Calculated properties

Compound & Symmetry & System & Method & Remark & Result \\
\hline
CO2 & Pbcn & at 4.5 GPa & DFT-LDA & doubtful: the pseudopotential, basis or grid may have caused an error & electron band mass 2.11 m_e \\
GaAu & Pnma & - & PET-MAD-S 1.6 (machine-learned potential) & - & B$_{0}$ 93 GPa \\
USb & Pm$\bar{3}$m & - & HSE06 hybrid DFT & - & total magnetic moment per atom 1.52 μ_B/atom \\
In5P2Bi2Sb & C2 & -0.75% biaxial strain in the (001) plane & r2SCAN meta-GGA & - & unit-cell parameter a 14.05 Å; b lattice parameter 6.329 Å; cell parameter along the c axis 9.997 Å; mass density 6.120 g/cm³; mean nearest-neighbour (NN) spacing 2.662 Å; shortest Sb nearest-neighbour distance 2.820 Å \\
IF5 & Cmc21 & at 1 GPa & rev-vdW-DF2 & - & calculated VBM–CBM gap 4.13 eV \\
BaScAgSe3 & P21/m & +1.6% biaxial strain in the (001) plane, other dimensions held & r2SCAN meta-GGA & - & electron band mass 0.58 m_e \\
GaInSe$_{2}$ & P4$_{2}$/m & - & DFT-LDA & - & atomic volume 32.7 Å³ per atom \\
MnPd2PtNi4 & P4/mmm & - & SevenNet-l3i5 (machine-learned potential) & - & atomic volume 12.9 Å³ per atom \\
Y$_{3}$SiN & Cmcm & ε$_{biax}$ = -0.5% in the (001) plane & DFT (PBEsol) & - & electronic density of states near the Fermi level (within about 0.2 eV) 0.903 states/eV per atom; E$_{strain}$ 0.616 meV per atom; average in-plane stress (tensile positive) -0.783 GPa \\
AlIn$_{2}$As$_{3}$ & I4/mmm & - & r2SCAN meta-GGA & - & atomic volume 21.5 Å³ per atom \\
Co$_{3}$Mo & P$\bar{6}$m2 & - & HSE12s & - & calculated VBM–CBM gap 0.00 eV \\
LuAlLa$_{2}$O$_{6}$ & Pm & under uniaxial strain of -1% in the [001] direction & PET-OMat-S (machine-learned potential) & - & E$_{strain}$ 0.581 meV per atom; σ (uniaxial, tension positive) -0.024 GPa \\